Simulation summary

Formula; Symmetry; System; Functional; Result
Hf2TiTe6; C2/m; -; SOGGA11; density of electronic states g(E) within roughly 0.2 eV on either side of the Fermi level 0.314 states/eV per atom
ZrAuAl; P63mc; in the ZrAuGa lattice; LDA; density of electronic states g(E) within roughly 0.2 eV on either side of the Fermi level 0.302 states/eV per atom
Hf2ZrIn; P4/mmm; -; TM; "density of electronic states g(E) within roughly 0.2 eV on either side of the Fermi level 0.857 states/eV per atom; mean carrier speed at the Fermi energy 3.415 10⁵ m/s"
TaAlPt3; Cmcm; in the TaAlRu3 lattice; r2SCAN; density of electronic states g(E) within roughly 0.2 eV on either side of the Fermi level 0.393 states/eV per atom
RuPdGa2; P4/mmm; -; r2SCAN; density of electronic states g(E) within roughly 0.2 eV on either side of the Fermi level 0.330 states/eV per atom
FeCuN; P4/nmm; -; PBEsol; "density of electronic states g(E) within roughly 0.2 eV on either side of the Fermi level 0.776 states/eV per atom; spin polarization near EF -47.60 %; largest atomic spin magnetic moment 1.767 μ_B"
hafnium(IV) telluride (HfTe2); P63mc; under 3 GPa pressure; HSE06+D3(BJ); density of electronic states g(E) within roughly 0.2 eV on either side of the Fermi level 0.246 states/eV per atom
NbCuNi6; Cmmm; -; WC; density of electronic states g(E) within roughly 0.2 eV on either side of the Fermi level 1.083 states/eV per atom
HfNiBi; F-43m; +3% biaxial (110) strain at constant perpendicular cell length; HSE06; "density of electronic states g(E) within roughly 0.2 eV on either side of the Fermi level 0.464 states/eV per atom; mean carrier speed at the Fermi energy 6.220 10⁵ m/s; E_strain 26.30 meV per atom; average in-plane normal stress (+ tensile, − compressive) 6.674 GPa"
Cu2SiSe3; Imm2; in the Cu2SiS3 lattice; PBEsol; density of electronic states g(E) within roughly 0.2 eV on either side of the Fermi level 0.057 states/eV per atom
Ba4Ag; Pm-3m; -; r2SCAN+D3(BJ)-ATM; density of electronic states g(E) within roughly 0.2 eV on either side of the Fermi level 0.957 states/eV per atom
Ca2CuIn; P4/mmm; -; rev-vdW-DF2; density of electronic states g(E) within roughly 0.2 eV on either side of the Fermi level 0.703 states/eV per atom
D03 Cu3Al; -; uniaxial [111] strain of -1.5%; LDA; "density of electronic states g(E) within roughly 0.2 eV on either side of the Fermi level 0.264 states/eV per atom; mean carrier speed at the Fermi energy 11.82 10⁵ m/s"
Ti3ZrRu4; Pmmm; in the Ti3NbRu4 lattice; r2SCAN; density of electronic states g(E) within roughly 0.2 eV on either side of the Fermi level 0.254 states/eV per atom
BaAuGe3; I4mm; -; PBEsol; "density of electronic states g(E) within roughly 0.2 eV on either side of the Fermi level 0.242 states/eV per atom; Hill shear modulus 36.44 GPa; Hill Young's modulus EH 93.71 GPa; single-crystal elastic constant C11 110.0 GPa; single-crystal elastic constant C12 62.61 GPa; single-crystal elastic constant C13 49.73 GPa"
VPd3Se4; P-43m; on the lattice of VNi3Se4; HSE06; density of electronic states g(E) within roughly 0.2 eV on either side of the Fermi level 0.892 states/eV per atom